At the HSE06 level, interstitial H near the interface of HfO2 on Si(001) (0.9 Å into the Si from interface 1, the upper (001) face of Si against HfO2, bonded to 1 O at charge +1, bonded to 1 Si at charge -1) (remark: one site in one model; its depth differs with its charge; this method missed its lab check; includes rebonding) shows a mass-weighted displacement ΔQ between the charge states (+1/-1) of 11.4 amu^½ Å. According to r2SCAN, a silicon vacancy in beta-silicon nitride (net spin 2 μB at charge 0 and 1 μB at charge -1) has a mass-weighted displacement ΔQ between the charge states (0/-1) of 0.94 amu^½ Å and a largest displacement of an atom between the charge states (0/-1) of 0.09 Å. At the HISS level, P on Si's site next to a vacancy of O in α-quartz SiO2 (P3221) (net spin 1 μB at charge 0 and 0 μB at charge -1, in a metastable form at charge -1) shows a mass-weighted displacement ΔQ between the charge states (0/-1) of 3.24 amu^½ Å and a largest displacement of an atom between the charge states (0/-1) of 0.38 Å. At the r2SCAN level, an aluminum substitutional on zirconium in monoclinic zirconia (P2_1/c, monoclinic) (net spin 1 μB at charge 0 and 0 μB at charge -1) (remark: the same atoms are lower as another defect) shows a mass-weighted displacement ΔQ between the charge states (0/-1) of 2.23 amu^½ Å and a largest displacement of an atom between the charge states (0/-1) of 0.16 Å. At the HSE06 level, the vacancy–lithium complex (V_In–Li_Zn) in InGaZnO4 (IGZO) (P2/m, monoclinic) (with its cations ordered, on the In site with 6 O neighbours at a mean 2.19 Å, net spin 1 μB at charge -1 and 2 μB at charge -2, in a metastable form at charge -1) (remark: may be a broken-symmetry spin state; one charge is never the lowest (negative U)) shows a mass-weighted displacement ΔQ between the charge states (-1/-2) of 3.05 amu^½ Å and a largest displacement of an atom between the charge states (-1/-2) of 0.18 Å. At the DD-r2SCAN level, tantalum in an interstitial position in monoclinic hafnium oxide (net spin 0 μB at charge +3 and 1 μB at charge +2) (remark: the spin is unsure) shows a mass-weighted displacement ΔQ between the charge states (+3/+2) of 2.82 amu^½ Å and a largest displacement of an atom between the charge states (+3/+2) of 0.17 Å. At the HISS level, substitutional scandium in diamond cubic silicon (Fd-3m, cubic) (net spin 0 μB at charge +1 and 1 μB at charge 0, in a metastable form at charge +1) shows a mass-weighted displacement ΔQ between the charge states (+1/0) of 3.34 amu^½ Å and a largest displacement of an atom between the charge states (+1/0) of 0.38 Å. At the HSE06 level, a lithium substitutional on gallium in wurtzite gallium nitride (P6_3mc, hexagonal) (net spin 3 μB at charge +1 and 2 μB at charge 0) (remark: the same atoms are lower as another defect; the spin is unsure) shows a mass-weighted displacement ΔQ between the charge states (+1/0) of 1.70 amu^½ Å and a largest displacement of an atom between the charge states (+1/0) of 0.16 Å. At the HSE06 level, P on Si's site in HfSiO4 (I41/amd) (net spin 1 μB at charge -4 and 0 μB at charge -5) (remark: it has rearranged away from the named sites; one charge is never the lowest (negative U); an unsure charge correction) shows a mass-weighted displacement ΔQ between the charge states (-4/-5) of 6.12 amu^½ Å and a largest displacement of an atom between the charge states (-4/-5) of 0.71 Å. At the HSE06 level, Al on In's site in bixbyite In2O3 (Ia-3) (on the In site with 6 O neighbours at a mean 2.19 Å, net spin 1 μB at charge +1 and 0 μB at charge 0, in a metastable form at charge 0) shows a mass-weighted displacement ΔQ between the charge states (+1/0) of 2.51 amu^½ Å and a largest displacement of an atom between the charge states (+1/0) of 0.23 Å. According to HSE06, Pt on Ge's site in diamond-cubic Ge (Fd-3m) (net spin 0 μB at charge 0 and 1 μB at charge -1) (remark: the spin is unsure) has a mass-weighted displacement ΔQ between the charge states (0/-1) of 5.73 amu^½ Å and a largest displacement of an atom between the charge states (0/-1) of 0.21 Å. According to HSE06, an O vacancy near the interface of Hf0.5Zr0.5O2/SiO2 on Si(001) (4.7 Å into the amorphous Hf0.5Zr0.5O2 from interface 3, the second interface of SiO2 with Hf0.5Zr0.5O2, at a site bonded to 2 Hf + 1 Zr) (remark: one site in one model; the glass itself may hold the carrier; includes a wider rearrangement of the stack; not converged with the cell's size; a lower structure may be missing; this method missed its lab check; includes rebonding) has a mass-weighted displacement ΔQ between the charge states (+2/0) of 39.0 amu^½ Å.